First-principles data

formula, symmetry, theory, result
ordered Nb0.5Ta0.5VO4, "Pm, no. 6", GGA-PBE, mean V–neighbor distance (6 nearest neighbors) 2.016 Å; mean Ta–neighbor distance (6 nearest neighbors) 2.011 Å
V2NbTe6, C2/m, GGA-PBEsol, mean V–neighbor distance (6 nearest neighbors) 2.671 Å